Computed values

With r²SCAN+rVV10, we obtain for a 3-atom Ag cluster on bare CoSi2(111), ending in a Si-Co-Si trilayer (lowest-energy flat-lying configuration) a shortest Ag-Ag distance in the cluster of 2.84 Å, a nearest-neighbor distance to a surface Co atom of 2.50 Å, a net Bader charge of the cluster of 0.09 e, a net spin magnetisation of the cluster by Hirshfeld partitioning of 0.0 μ_B and an E_adh, frozen free-cluster reference (positive = bound) of 6.90 eV.